First-principles data

InGaZnO4 (space group P2/m), interstitial O next to interstitial O, with its cations ordered, in its lowest form at each charge by DD-r2SCAN (remark: not checked against measurements) -> lowest principal value of the elastic dipole tensor for q = -2, E_F = E_VBM (positive = expansive) 10.7 eV, median eigenvalue of P_ij for q = -2 and E_F = E_v (positive = lattice expansion) 23.1 eV, highest principal component of the elastic dipole tensor, P_max (charge state -2, Fermi level at the valence band maximum, positive for expansion of the host) 24.3 eV
the reaction Al(C2H5)2* → Al(C2H5)* + C2H5* on Al/Rh-terminated RhAl(110) by harmonic transition-state theory on RPBE//rev-vdW-DF2 -> log₁₀ of the forward rate constant k_f (s⁻¹) at 200 °C 10.9, log₁₀ of the forward rate constant k_f (s⁻¹) at 300 °C 11.2, log₁₀ of the forward rate constant k_f (s⁻¹) at 400 °C 11.5, log10 of the reverse reaction rate per site in s⁻¹ at unit coverages and 300 °C 7.4
Mo (bcc) sigma-5 (310)[001] symmetric tilt boundary containing F, Γ = 1/0.78 atoms/nm² by PBEsol (remark: only its sign in r2SCAN was checked against measurements) -> Rice-Wang ΔW_sep per solute, most favorable free-surface site on either side of the fracture (< 0 embrittling) -3.39 eV
Hf0.75Zr0.25O2 (polar orthorhombic Pca2₁) doped with La on 6.25% of the cation sublattice and charge-balanced by vacancies on 1.56% of O sites, zero external stress, random alloy modelled by one Hf23Zr7La2O63 SQS by r2SCAN+rVV10 -> effective CN of La 6.5, average bond length l_av of La 2.391 Å, effective CN of Hf 6.7, average bond length l_av of Hf 2.131 Å, effective CN of Zr 6.5, average bond length l_av of Zr 2.139 Å
Si(CH3)3 on the (110) surface of tungsten by rev-vdW-DF2 -> shortest interfacial Si–W bond, adsorbate Si to surface W 2.62 Å, shortest interfacial C–W bond, adsorbate C to surface W 2.65 Å, shortest interfacial H–W bond, adsorbate H to surface W 2.14 Å, longest C–Si bond in the adsorbed species 1.92 Å
B4 ZnO, (Ga_Zn + Mg_Zn) complex, charge +1, atom: Ga with 4 O at 1.87 to 1.88 Å, part of the defect by r2SCAN -> net Bader charge on Ga in the ground state 1.86 e
H2 adsorbed on the Co/Si-terminated CoSi2(110) surface by detailed balance with unit sticking on rev-vdW-DF2 (remark: this method missed its lab check on binding energies) -> log10 of the desorption rate constant in s⁻¹ at 200 °C 11.3, log10 of the desorption rate constant in s⁻¹ at 300 °C 11.8, log10 of the desorption rate constant in s⁻¹ at 400 °C 12.2
cubic Au (space group Fm-3m), O bound to a monovacancy, equilibrated vacancies, P_O2 = 1 bar, provided no compound phase forms by PBEsol on rescaled r2SCAN geometries (remark: not checked against measurements) -> common logarithm of the equilibrium O-to-host atom ratio in solid solution at 100 °C -21.8, common logarithm of the equilibrium O-to-host atom ratio in solid solution at 400 °C -13.6, common logarithm of the equilibrium O-to-host atom ratio in solid solution at 800 °C -9.7